DFT results

Compound & Symmetry & System & observed & Theory & Remark & Result \\
\hline
cubic antiperovskite Ca3AuN & - & - & - & HSE06 & - & lowest zone-center optical phonon frequency (negative if imaginary) 72.32 cm^-1 \\
CaCrF6 & R-3 & - & - & PBEsol & - & N(E) within ~0.2 eV of E_F 0.942 states/eV per atom; degree of spin polarisation around E_F 100 %; maximum spin magnetic moment on a single atom 1.687 μB \\
InGa3As2SbP & Pm & - & - & PBEsol & - & volume per atom 25 Å³ per atom \\
HfZrCGe & P-6m2 & - & - & TM & - & volume per atom 16 Å³ per atom \\
Ti5Cu & Cmmm & - & - & r2SCAN+rVV10 & - & N(E) within ~0.2 eV of E_F 1.351 states/eV per atom \\
Cs2Pb2O3 & I2_13 & - & - & LDA & - & volume per atom 25 Å³ per atom \\
Y3GaC & Pm-3m & - & - & HSE06 & - & E_f -0.6 eV atom⁻¹ \\
Ti3Ir2CuGaAl2 & Amm2 & - & - & PBEsol & without LO-TO splitting & highest optical phonon frequency at Γ 359 cm^-1 \\
AuCuIn2Te4 & I-42m & - & - & HSE06 & - & E_f -0.4 eV atom⁻¹ \\
BeZnSe2 & I-42d & - & - & DD-RSH-CAM & - & calculated min. direct gap 4.069 eV \\
ScSb3Se3Te3 & Pm & - & - & r2SCAN+rVV10 & - & volume per atom 30 Å³ per atom \\
Sr2CdSi & Amm2 & - & - & HSEsol & - & calculated electronic band gap 0.0 eV \\
CaBeSe2 & Cm & - & - & r²SCAN & - & E_f -1.4 eV atom⁻¹ \\
Cd3Pb2STe4 & R3m & - & - & HSE06 & - & calculated min. direct gap 1.166 eV; directionally averaged hole effective mass (harmonic mean) 0.375 m_0 \\
ZnTe & R3m & - & ZnTe (F-43m): band gap 2.26 eV (298 K) & r2SCAN0 & - & calculated min. direct gap 3.248 eV \\
Hf2Pt2ZnHg & C2/m & ε_biax = +0.8% in the (001) plane & - & HSE06 & - & N(E) within ~0.2 eV of E_F 0.243 states/eV per atom; E_strained − E_unstrained 1.862 meV per atom; ⟨σ_∥⟩ (tension positive) 2.030 GPa \\
Pd2PtAg & P4/mmm & - & - & N12 & - & volume per atom 15 Å³ per atom \\
LaNaOSe & P4/nmm & - & - & PBEsol & - & volume per atom 21 Å³ per atom \\
Cs2TaBiO6 & Fm-3m & - & - & r²SCAN & - & N(E) within ~0.2 eV of E_F 0.382 states/eV per atom \\
La2TaVO8 & I-4m2 & - & - & r²SCAN & - & E_f -3.4 eV atom⁻¹ \\
NaKHgTe & F-43m & - & - & HSE06 & - & E_f -0.8 eV atom⁻¹ \\
CaAl2ZrO6 & R3 & - & - & MACE-MPA-0+D3(BJ) (machine-learned potential) & - & G_Hill 95.75 GPa; E_VRH 238.2 GPa; single-crystal elastic constant C11 361.3 GPa; single-crystal elastic constant C12 152.5 GPa; single-crystal elastic constant C13 67.23 GPa; single-crystal elastic constant C33 195.7 GPa \\
Ta4WRu & P4/mmm & - & - & HSE06 & - & calculated electronic band gap 0.0 eV \\
ZnHg4Se5 & I-4 & - & - & LDA & doubtful: it includes the strain energy of another functional's geometry & E_f -0.3 eV atom⁻¹ \\
Ge4SnC3 & P3m1 & - & - & PBEsol & - & E_f 0.7 eV atom⁻¹ \\
LiBiW2O8 & I-4 & - & - & MACE-MPA-0 (machine-learned potential) & - & volume per atom 13 Å³ per atom \\
CuZnGe & F-43m & - & - & vdW-DF3-opt1 & - & E_f 0.0 eV atom⁻¹ \\
AgCu5 & P4/mmm & +0.75% uniaxial strain parallel to [110] & - & HSE06 & - & lowest zone-center optical phonon frequency (negative if imaginary) 71.22 cm^-1 \\
K3InCl6 & R-3 & - & - & BLYP & - & incompressibility 13 GPa \\
SiGe3O8 & P1 & - & - & r²SCAN & - & highest zone-center phonon frequency of the computed cell 1046 cm^-1; energy of mixing ΔE_mix (reference states: SiO2 and GeO2, both in space group I-4) 7.475 meV per atom \\
Cr4N & Cmmm & at p = 2.5 GPa & - & r²SCAN & - & maximum distance from N to its first-shell neighbors 1.926 Å; dilatation ΔV/V -0.842 % \\
rocksaline MgMoN2 & - & ε_biax = +3% in the (10-10) plane & - & rev-vdW-DF2 & - & E_strained − E_unstrained 28.61 meV per atom; ⟨σ_∥⟩ (tension positive) 15.09 GPa \\